## Al (aluminium) [Fm$\bar{3}$m], under a constant hydrostatic pressure of 8 GPa, in shear on (111) along [11-2], other stresses relaxed, stress and strain counted from the hydrostatic state
DFT (r2SCAN) results
remark: not checked against measurements; approximate; only a few wavevectors were tested
Cauchy stress at the first lattice instability (soft-phonon type): 5.09 GPa
shear strain (engineering) at the first loss of stability: 15.7 %

## Rh (metallic rhodium) [Fm$\bar{3}$m], in compression along [100], other stresses relaxed
DFT (r2SCAN) results
remark: not checked against measurements; approximate; only a few wavevectors were tested
Cauchy stress at the first lattice instability (soft-phonon type): 30.2 GPa
engineering compression strain at which the crystal first becomes unstable: 10.6 %